Simulation summary

Q: What does PBEsol ΔSCF on r²SCAN+rVV10 geometries give for a surface Ir atom (bonded to 9 Ir, and to N of the adsorbate; 0.1 Å above the adsorbate-free surface's top heavy atom; one of 2 alike) beside reacted SiH(NMe2)3 (split into C6H18N3Si (on Ir) and H (on Ir)) on clean (111) surface of iridium (coverage 0.98 per nm²) (remark: its lab check passed, but had no case like this; other products may be lower)?
A: The Ir 4f7/2 BE (vs. E_F, one-point calibration to experiment) is 60.68 eV and the XPS chemical shift of Ir 4f7/2 from the substrate component is -0.13 eV.